DFT results

With DD-PBE0 on HSE06 geometries, we obtain for the complex formed by N-site C and Al-site Be (CN–BeAl) in w-AlN (charge -1, spin 1/2, about C3v symmetry, nucleus: Al with 4 N at 1.89 to 1.90 Å, 4.79 Å from the atom with the most spin, mean of 3 alike) (remark: the isotropic part lacks core polarization) an a_iso(²⁷Al) of 7.87 MHz and a b(²⁷Al) = (A_∥ − A_iso)/2 of 1.04 MHz.